First-principles data

- Y<sub>3</sub>CSb (space group #127): r2SCAN wavelength (dip in reflectance) 480 nm, reflectance (dip in reflectance) 30 %
- Ni<sub>8</sub>Ru (space group #139): r2SCAN elastic constant (C11) 397 GPa, elastic constant (C12) 94.5 GPa, elastic constant (C13) 174 GPa, elastic constant (C33) 310 GPa, elastic constant (C44) 147 GPa, elastic constant (C66) 62.6 GPa
- RbPtPb (space group #12): r2SCAN interband ε2 (3 eV) 7.7, interband ε2 (5 eV) 5.1
- BaMoAsO6 (space group P312): HSE06 calculated band gap 2.20 eV